Calculated properties

compound & case & theory & remark & result \\
\hline
the reaction CH3OH* → CH3O* + H* on Ru(0001) precovered with 2.9 PF3 per nm² & 1.02 nm² cell & RPBE//rev-vdW-DF2 & any barrier to entering the layer is left out & energy of the transition state relative to the gas-phase reactant 0.85 eV \\
dissociation of adsorbed MoCl4 into adsorbed MoCl3 and adsorbed Cl on the Si-terminated (110) surface of Mo3Si precovered with 7.4 Cl per nm² & A = 1.35 nm² & RPBE//rev-vdW-DF2 & the layer rearranges into a higher form than its reference, and a lower one may exist; any barrier to entering the layer is left out & energy of the transition state relative to the gas-phase reactant 2.54 eV \\
Si3H8(ads) → SiH3SiH2SiH2(ads) + H(ads) on NiSi2(111) (Si termination, Ni precoverage 15.6 nm⁻²) & A = 1.15 nm² & optB88-vdW//rev-vdW-DF2 & the same calculation in rev-vdW-DF2 missed its lab check on clean surfaces' barriers & energy of the transition state relative to the gas-phase reactant -2.61 eV \\
CH3CH(CH3)OH* → CH3C(CH3)OH* + H* on Rh(111) precovered with 9.9 F/nm² & A = 1.01 nm² & RPBE//rev-vdW-DF2 & the barrier may be too high, as the path starts above the reactants' lowest state; any barrier to entering the layer is left out; only an estimate, as no saddle converged & energy of the transition state relative to the gas-phase reactant 1.24 eV \\
the reaction Si2Cl6* → SiCl2SiCl3* + Cl* on Co/Si-terminated CoSi(100) precovered with 2.6 Me-amd per nm² & 1.56 nm² cell, Me-amd: N,N'-dimethylacetamidinate & RPBE//rev-vdW-DF2 & the saddle has no imaginary mode on a rigid slab & energy of the transition state relative to the gas-phase reactant 2.20 eV \\
N2O* dissociation into N2* + O* on the Mo(110) surface at an acac coverage of 2.3 nm⁻² & 1.75 nm² cell, acac: acetylacetonate & optB88-vdW//rev-vdW-DF2 & the same calculation in rev-vdW-DF2 missed its lab check on clean surfaces' barriers; the layer has a lower arrangement that the search missed; the layer rearranges into a higher form than its reference, and a lower one may exist & energy of the transition state relative to the gas-phase reactant -2.92 eV \\
the reaction RuCl2(CO)3* → RuCl2(CO)2* + CO* on Ru/Si-terminated CsCl-type RuSi(110) precovered with 6.2 CH3 per nm² & 0.97 nm² cell & optB88-vdW//rev-vdW-DF2 & the same calculation in rev-vdW-DF2 missed its lab check on clean surfaces' barriers; the surface itself rearranges; the layer rearranges into a higher form than its reference, and a lower one may exist & energy of the transition state relative to the gas-phase reactant -1.10 eV; energy of the transition state less that on the clean surface, both relative to the gas 1.55 eV \\
reaction AlH(CH3)2* → AlH(CH3)* + CH3* on Al-terminated θ-CuAl2(001) precovered with 3.8 (Cp) per nm² & A = 1.83 nm² & rev-vdW-DF2 & this method missed its lab check on clean surfaces' barriers; the barrier may be far too high, as the path may not begin at the reactant's lowest pose; the saddle has no imaginary mode on a rigid slab; the surface itself rearranges; the layer rearranges into a higher form than its reference, and a lower one may exist; the search may have missed a lower arrangement of the layer & energy of the transition state relative to the gas-phase reactant 0.49 eV \\
reaction Ni(iPr-dad)2* → Ni(iPr-dad)* + iPr-dad* on Ni/Si-terminated NiSi(111) precovered with 0.6 iPr-dad per nm² & 1.54 nm² cell, iPr-dad: 1,4-diisopropyl-1,4-diazabutadiene & RPBE//rev-vdW-DF2 & the layer rearranges into a higher form than its reference, and a lower one may exist; any barrier to entering the layer is left out; DFT didn't follow the whole path & energy of the transition state relative to the gas-phase reactant 2.77 eV \\
reaction Ru(acac)2(CO)2* → Ru(acac)(CO)2* + acac* on Al-terminated RuAl(100) precovered with 1.9 CH3CH(CH2)CH3 per nm² & 1.61 nm² cell, acac: acetylacetonate & r²SCAN+rVV10//rev-vdW-DF2 & the same calculation in rev-vdW-DF2 missed its lab check on clean surfaces' barriers; any barrier to entering the layer is left out & energy of the transition state relative to the gas-phase reactant -4.14 eV \\
reaction TiI4* → TiI3* + I* on Al-terminated γ-TiAl(110) precovered with 8.8 CH3 per nm² & A = 1.37 nm² & optB88-vdW//rev-vdW-DF2 & the same calculation in rev-vdW-DF2 missed its lab check on clean surfaces' barriers; the layer has a lower arrangement that the search missed; the surface itself rearranges; counts from the reactant's rearranged layer; the search may have missed a lower arrangement of the layer; may include a further rebuilding of the surface; the layer is metastable; any barrier to entering the layer is left out; DFT didn't follow the whole path & energy of the transition state relative to the gas-phase reactant -0.40 eV \\
elementary step NH3* → NH2* + H* on Ir(111) precovered with 1.2 cyclopentadienyl groups per nm² & A = 1.61 nm² & optB88-vdW//rev-vdW-DF2 & the same calculation in rev-vdW-DF2 missed its lab check on clean surfaces' barriers; any barrier to entering the layer is left out & energy of the transition state relative to the gas-phase reactant 0.23 eV \\
the reaction SiH3CH3* → SiH2CH3* + H* on Si-terminated CoSi2(111) precovered with 0.7 iPr-dad per nm² & 1.49 nm² cell, iPr-dad: 1,4-diisopropyl-1,4-diazabutadiene & r²SCAN+rVV10//rev-vdW-DF2 & the same calculation in rev-vdW-DF2 missed its lab check on clean surfaces' barriers; any barrier to entering the layer is left out; DFT didn't follow the whole path; an earlier saddle may be higher; the top lies below the separated reactants or products & energy of the transition state relative to the gas-phase reactant -0.57 eV \\
reaction Si2Cl6* → 2 SiCl3* on Si-terminated IrSi(011) (axes b < a < c) precovered with 5.1 F per nm² & A = 1.57 nm² & RPBE//rev-vdW-DF2 & only an estimate, as no saddle converged & energy of the transition state relative to the gas-phase reactant 3.67 eV \\
reaction Ni(tmeda)Cl2* → Ni(CH3N(CH2)CH2CH2N(CH3)CH3)Cl2* + H* on Al/Ni-terminated NiAl(110) precovered with 11.0 H per nm² & 1.64 nm² cell, tmeda: tetramethylethylenediamine & r²SCAN+rVV10//rev-vdW-DF2 & the same calculation in rev-vdW-DF2 missed its lab check on clean surfaces' barriers; any barrier to entering the layer is left out; may be bound too weakly, as this method favours another spin & energy of the transition state relative to the gas-phase reactant 0.12 eV \\
elementary step Al(C2H5)3* → Al(C2H5)2* + C2H5* on RhAl(110) (Al/Rh termination) precovered with 3.0 PF3 per nm² & A = 1.01 nm² & rev-vdW-DF2 & this method missed its lab check on clean surfaces' barriers; the layer rearranges into a higher form than its reference, and a lower one may exist & energy of the transition state relative to the gas-phase reactant -0.77 eV; energy of the transition state less that on the clean surface, both relative to the gas 0.73 eV \\